Calculated properties

r²SCAN+rVV10 predicts that tungsten-site niobium in tungstenite (tungsten disulphide) (P63/mmc) (1 in 8) has a substitution energy of -0.87 eV. GGA-PBEsol predicts that silicon-site germanium (site 1 of 2) in orthorhombic MgSiO3 (magnesium metasilicate) (Imm2) (1 in 6) has a calculated widest gap near the Fermi level of 3.922 eV and a calculated gap between filled and empty levels of 3.922 eV. When undoped MgSiO3 (enstatite, Pbca) is measured, the band gap is 8.8 eV (300 K, normal-incidence specular reflectance). GGA-PBEsol predicts that the (110) surface of KF (Fm-3m) (7.5 Å film) has a mean distance to the nearest neighbour of 2.538 Å, a distance between the film's outermost nuclei of 5.490 Å and a shortest distance between two atoms of 2.538 Å. LDA gives the (110) surface of TiAu4 (I4/m) (13.6 Å film) a density of states within about 0.2 eV of the Fermi level of 0.520 states/eV per atom. HSE03 predicts that the (001) surface plane of rock-salt silver(I) chloride (8.2 Å film) has a calculated smallest direct gap of 3.915 eV. When bulk AgCl (Fm-3m) is measured, the smallest direct gap is 5.15 eV. PET-OMat-S (machine-learned potential) gives substitutional lithium in tetragonal Au (gold) (I4/mmm) (under +1.6% of biaxial strain in the (001) plane, 1 in 27) a substitution energy of -1.62 eV. RPBE predicts that the (010) surface of Ga3P2As (Imm2) (11.8 Å film) has an electron affinity of 3.98 eV. GGA-PBE predicts that Ti substituting for Nb in HfNbCN (R3m) (1 in 7) has a lattice constant a of 3.186 Å, a lattice constant c of 15.69 Å, a mean distance from the doped site to its 6 nearest neighbours of 2.221 Å and a change in volume per atom of -0.592 %. r²SCAN gives the neutral oxygen interstitial in B1 lead(II) telluride (32-atom cell, Pb-rich) (remark: doubtful: it includes the strain energy of another functional's geometry) a defect formation energy of -0.50 eV. LDA gives a nanosheet of orthorhombic ordered W0.5Mo0.5Te2 (Pmma) (2 layers) an electron affinity of 4.07 eV. GGA-PBE predicts that the (010) surface of AlNbO4 (Cmmm) (13.2 Å film) has an electron affinity of 5.37 eV. WC predicts that monoclinic ordered CdS0.5Te0.25Se0.25 (Pm) has an energy of formation of -0.53 eV per atom. MACE-MPA-0 (machine-learned potential) predicts that neutral interstitial titanium in 1T-titanium(IV) sulfide (under +1.5% of biaxial strain in the (0001) plane, 27-atom cell, S-rich) (remark: doubtful: it includes the strain energy of another functional's geometry) has a defect formation energy of 0.57 eV. r²SCAN predicts that a nanosheet of GaTe (gallium(II) telluride) has an electron affinity of 3.68 eV. LDA predicts that a neutral O vacancy (next to 1 Ir and 2 Ti) in TiIrO4 (Cmmm) (24-atom cell, from the pure elements) (remark: doubtful: it includes the strain energy of another functional's geometry) has a defect formation energy of 4.59 eV. GGA-PBEsol predicts that a neutral H interstitial in Si2CGe (P3m1) (36-atom cell, from the pure elements) (remark: doubtful: it includes the strain energy of another functional's geometry) has a defect formation energy of 0.20 eV.